According to ωB97M-V//ωB97X-D3(BJ), bond cleavage in gaseous CFBr$_2$⁻ yielding CFBr⁻ and a neutral Br atom (remark: not checked against measurements) has a ΔE$_{diss}$(0 K) of 2.88 eV.
At the optB88-vdW//rev-vdW-DF2 level, Al(EtCp)I2 adsorbed on Al/Co-terminated CoAl(110) (remark: the same calculation in rev-vdW-DF2 missed its lab check; a bond is so stretched that an adsorbate may be little more than its pieces; some starts fell apart, so it may be short-lived) shows an adsorbate binding energy (negative = attractive) of -3.84 eV and a ΔE$_{form}$ (ref. Al(s), CH$_4$(g), HI(g), H$_2$(g)) of 0.89 eV.
At the HSE06 level, the point defect Ge$_{\mathrm{Hf}}$ in monoclinic HZO (HfZrO$_4$) [Pc] (polar orthorhombic phase, Hf and Zr in alternate (001) planes, charge +1, spin 1/2, about C1 symmetry, nucleus: O with 2 Hf at 2.05 to 2.13 Å and 1 Zr at 2.17 Å, 4.99 Å from the atom with the most spin) shows a ¹⁷O principal hyperfine coupling constant (smallest in magnitude) of -0.01 MHz, an oxygen-17 hyperfine interaction tensor eigenvalue with the middle absolute value of 0.09 MHz, a ¹⁷O principal hyperfine coupling constant (largest in magnitude) of -8.71 MHz and a core-polarisation term of the isotropic ¹⁷O HFCC of 2.41 MHz.
According to r2SCAN on r2SCAN+rVV10 geometries, a Cl atom (bonded to Ta; Cl-Ta 2.26 Å; one of 2 alike) of intact adsorbed TaCl5 on 0.5 ML O(3-fold hollow)/Mo(110)-(2×1) (adsorbate coverage of 0.89 per nm²) (remark: at best metastable, as a reacted form is lower) has an initial-state Bader charge of Cl (no core hole) of -0.47 e, a net Bader charge of the core-ionized chlorine atom, core-hole charge included of 0.05 e, a ΔN$_{Bader}$ of the adsorbate (core-hole state minus ground state, overestimates charge transfer) of 0.83 and an initial-state Cl 2p3/2 CLS range over like atoms (max − min) of 0.14 eV.
According to HSE06, Pt atom occupying the N lattice site of a freestanding h-BN single layer (remark: depends on the cell's size; a hybrid suits the metal reservoir poorly; not checked against measurements) has a formation energy when neutral (from fcc Pt and N2 gas) of 6.23 eV.
At the rev-vdW-DF2//r2SCAN+rVV10 level, the reaction WF6 → WF5* + F* at a full inhibitor layer of bis(dimethylamino)dimethylsilane (bound by SiMe2(NMe2)2 → SiC4H12N* + C2H6N*; 1.1 per nm²), less one molecule per cell, on clean TiN(100) surface (1.78 nm² supercell) (remark: not checked against measurements; its electronic state is in doubt) shows a ΔE‡ relative to the separated reactants of -2.64 eV, a reaction barrier from the adsorbed state of 0.60 eV, a ΔE‡ shift of the TS level by the inhibitor (inhibited − uninhibited, best site on each) of -0.29 eV and a final-state energy with products adsorbed, relative to reactants at infinite separation of -4.15 eV.
At the PBEsol on rescaled r2SCAN geometries level, a free-standing (100) slab, 1.29 nm thick, of cubic nickel monoaluminide (NiAl) [Pm$\bar{3}$m] (9 atomic layers thick, Al-terminated top and bottom, top side covered with 6.1 ordered H adatoms per nm², current in the [010] direction at 300 K) (remark: not checked against measurements) shows a width-normalised ballistic conductance for a chemical potential shift of -0.2 eV of 14.5 G₀/nm, a width-normalised ballistic conductance for a chemical potential shift of -0.1 eV of 13.9 G₀/nm, a width-normalised ballistic conductance for a chemical potential shift of +0.1 eV of 13.8 G₀/nm and a width-normalised ballistic conductance for a chemical potential shift of +0.2 eV of 13.7 G₀/nm.
According to RPBE//r2SCAN+rVV10, the reaction O-H* + W(NtBu)2(NMe2)2 → O-W(NtBu)2(NMe2)* + HNMe2 (first ligand exchange) on SiO$_2$(101) surface (α-cristobalite) bearing 4.9 OH/nm² as single silanols (1.63 nm² surface cell) (remark: r2SCAN+rVV10 missed its lab check on barriers) has an energy barrier measured from the adsorbed state of -0.09 eV, a ΔE$_{TS}$ with reactants at infinite separation as reference of 0.27 eV, a reverse barrier from the adsorbed products of -0.26 eV and an overall activation energy, largest rise from any state to a later one, with desorption included of 0.52 eV.